Within r2SCAN+rVV10, the tetragonal zirconia-structured HfO₂ (101)/Bi (0001) interface (remark: this method failed a lab check: a work of adhesion's change between two substrates) is found to have a work of separation of 0.340 J/m2, a work of adhesion W_ad (at most 2γ_metal) of 0.345 J/m2 and a contact angle (CA) of 83.8 degrees.
Within r2SCAN+rVV10, cubic LaAlO₃ (110)/AlSb (110) is found to have a work of separation of 1.33 J/m2, a minimum atom–atom distance between film and substrate of 1.76 Å and an interface dipole potential step ΔV of -0.982 eV.
Within r2SCAN+rVV10, the SrMoO₄ (001)/Zn (0001) interface is found to have a metal–substrate distance of 2.62 Å.
Within r2SCAN+rVV10 with HSE06 band edges, MgTiO₃ (0001) with a ZnTiO₃ (0001) overlayer is found to have a valence band lineup (ZnTiO₃ measured from MgTiO₃) of 0.0200 eV and a conduction band lineup (ZnTiO₃ measured from MgTiO₃) of -0.485 eV.